Computed values

With r2SCAN, we obtain for the (11-20) palladium monotelluride surface (space group #160) an E_vac − EF of 4.94 eV.

With r2SCAN+rVV10, we obtain for the (211) surface of CdTe3 (space group Im-3m) an E_vac − EF of 4.74 eV.

With r2SCAN, we obtain for the (001) TiPdPb surface (space group #120) an E_vac − EF of 4.08 eV.

With r2SCAN, we obtain for the (211) Fe3Cu surface (space group #225) an E_vac − EF of 4.24 eV.

With r2SCAN, we obtain for the (210) B2 cobalt aluminide surface (space group #221) an E_vac − EF of 4.33 eV.

With r2SCAN+rVV10, we obtain for the (20-1) PdV2S6 surface (space group #12) an E_vac − EF of 5.80 eV.

With PBEsol, we obtain for the (001) V3SiB4 surface (space group #47) an E_vac − EF of 4.80 eV.

With r2SCAN, we obtain for the (101) Fe2Pd surface (space group #71) an E_vac − EF of 4.08 eV.

As measured, HoB12 (phase not stated) has a work function of 4.43 eV (compact sample, effective value at 1900 K, thermionic emission). Calculations on the (331) holmium dodecaboride surface (space group #225) with r2SCAN yield an E_vac − EF of 3.96 eV.

Calculations on the (210) B2 rhodium aluminide surface (space group #221) with PBEsol yield an E_vac − EF of 4.49 eV.

Calculations on the (231) Sc2WB6 surface (space group #55) with r2SCAN yield an E_vac − EF of 4.12 eV.

With PBEsol, we obtain for the (21-31) surface of LaPd2Cd3 (space group P6/mmm) an E_vac − EF of 3.79 eV.